r²SCAN run on NbRuB (#189) finished: average QTAIM charge of Nb = 1.44 e, average QTAIM charge of Ru = -0.55 e, average QTAIM charge of B = -0.90 e
r²SCAN run on Nb8Pd (#139) finished: average QTAIM charge of Nb = 0.16 e, average QTAIM charge of Pd = -1.30 e
r2SCAN+rVV10 run on epsilon-GaTe finished: average QTAIM charge of Ga = 0.49 e, average QTAIM charge of Te = -0.49 e
r²SCAN run on NiIrCu2 (#99) finished: average QTAIM charge of Ni = 0.16 e, average QTAIM charge of Ir = -0.32 e, average QTAIM charge of Cu = 0.08 e
r2SCAN+rVV10 run on Sr2MnSbSe5 (#36) finished: average QTAIM charge of Sr = 1.52 e, average QTAIM charge of Mn = 1.08 e, average QTAIM charge of Sb = 1.04 e, average QTAIM charge of Se = -1.03 e
r²SCAN run on BaTi6O13 (P-1) finished: average QTAIM charge of Ba = 1.68 e, average QTAIM charge of Ti = 2.34 e, average QTAIM charge of O = -1.21 e
r²SCAN run on chalcopyrite CuBSe2 finished: average QTAIM charge of Cu = 0.41 e, average QTAIM charge of B = 0.78 e, average QTAIM charge of Se = -0.59 e
r2SCAN+rVV10 run on Cs3Ac3USe8 (R-3m) finished: average QTAIM charge of Cs = 0.80 e, average QTAIM charge of Ac = 2.01 e, average QTAIM charge of U = 2.02 e, average QTAIM charge of Se = -1.30 e
r²SCAN run on TaNi9Al2 (#123) finished: average QTAIM charge of Ta = 1.36 e, average QTAIM charge of Ni = -0.60 e, average QTAIM charge of Al = 2.00 e
r²SCAN run on Co2Ni2Pt7 (#2) finished: average QTAIM charge of Co = 0.66 e, average QTAIM charge of Ni = 0.46 e, average QTAIM charge of Pt = -0.32 e
r²SCAN run on Li2InSn (Pmmn) finished: average QTAIM charge of Li = 0.86 e, average QTAIM charge of In = -0.56 e, average QTAIM charge of Sn = -1.17 e
r2SCAN+rVV10 run on schmitterite (UTeO5) (#57) finished: average QTAIM charge of U = 3.08 e, average QTAIM charge of Te = 2.50 e, average QTAIM charge of O = -1.12 e
r²SCAN run on Ta2VMo6 (#12) finished: average QTAIM charge of Ta = 0.43 e, average QTAIM charge of V = 0.69 e, average QTAIM charge of Mo = -0.26 e
r2SCAN+U run on MnCr2RuO8 (#65) finished: average QTAIM charge of Mn = 2.04 e, average QTAIM charge of Cr = 2.03 e, average QTAIM charge of Ru = 2.09 e, average QTAIM charge of O = -1.02 e
r²SCAN run on Ni3GeSe5 (#10) finished: average QTAIM charge of Ni = 0.41 e, average QTAIM charge of Ge = 0.41 e, average QTAIM charge of Se = -0.33 e
r²SCAN run on Ca3Si4 (#176) finished: average QTAIM charge of Ca = 1.36 e, average QTAIM charge of Si = -1.02 e
r²SCAN run on BaTi2TeO8 (#12) finished: average QTAIM charge of Ba = 1.70 e, average QTAIM charge of Ti = 2.23 e, average QTAIM charge of Te = 3.55 e, average QTAIM charge of O = -1.21 e
r2SCAN+rVV10 run on CH3N2ORb (Pbca) finished: average QTAIM charge of Rb = 0.87 e, average QTAIM charge of C = 1.86 e, average QTAIM charge of O = -1.33 e, average QTAIM charge of N = -1.32 e, average QTAIM charge of H = 0.41 e
r²SCAN run on Rh2RuIrSe8 (#10) finished: average QTAIM charge of Rh = 0.26 e, average QTAIM charge of Ru = 0.42 e, average QTAIM charge of Ir = 0.22 e, average QTAIM charge of Se = -0.14 e
r²SCAN run on La2Pd4InGe3 (P-4m2) finished: average QTAIM charge of La = 1.62 e, average QTAIM charge of Pd = -0.78 e, average QTAIM charge of In = 0.33 e, average QTAIM charge of Ge = -0.15 e
r²SCAN run on ZrRhAu2 (P4/nmm) finished: average QTAIM charge of Zr = 1.79 e, average QTAIM charge of Rh = -0.66 e, average QTAIM charge of Au = -0.57 e
r²SCAN run on TiTc (Pm-3m) finished: average QTAIM charge of Ti = 1.28 e, average QTAIM charge of Tc = -1.28 e
r²SCAN run on Ca(BF4)2 (#15) finished: average QTAIM charge of Ca = 1.74 e, average QTAIM charge of B = 2.52 e, average QTAIM charge of F = -0.85 e
r²SCAN run on RbNi(CN)2Cl (I4/mmm) finished: average QTAIM charge of Rb = 0.91 e, average QTAIM charge of Ni = 1.07 e, average QTAIM charge of C = 0.85 e, average QTAIM charge of N = -1.47 e, average QTAIM charge of Cl = -0.74 e
r2SCAN+rVV10 run on NSe2Cl3 (P21/c) finished: average QTAIM charge of N = -0.99 e, average QTAIM charge of Se = 1.11 e, average QTAIM charge of Cl = -0.41 e
r²SCAN run on NiPt2Sn8 (#2) finished: average QTAIM charge of Ni = -0.60 e, average QTAIM charge of Pt = -1.12 e, average QTAIM charge of Sn = 0.35 e
r²SCAN run on Fe4Co (R-3m) finished: average QTAIM charge of Fe = 0.07 e, average QTAIM charge of Co = -0.27 e
r²SCAN run on Hf4MnRu5 (#123) finished: average QTAIM charge of Hf = 1.58 e, average QTAIM charge of Mn = 0.66 e, average QTAIM charge of Ru = -1.39 e
r2SCAN+rVV10 run on PtAu2Bi6 (P-31m) finished: average QTAIM charge of Pt = -0.84 e, average QTAIM charge of Au = -0.69 e, average QTAIM charge of Bi = 0.37 e
r2SCAN+rVV10 run on La2NiSe (Cmcm) finished: average QTAIM charge of La = 1.34 e, average QTAIM charge of Ni = -1.20 e, average QTAIM charge of Se = -1.48 e
r2SCAN+rVV10 run on Y6WTe2 (#189) finished: average QTAIM charge of Y = 1.24 e, average QTAIM charge of W = -3.88 e, average QTAIM charge of Te = -1.79 e
r²SCAN run on Ba3Y2O5Br2 (#139) finished: average QTAIM charge of Ba = 1.55 e, average QTAIM charge of Y = 2.15 e, average QTAIM charge of O = -1.47 e, average QTAIM charge of Br = -0.80 e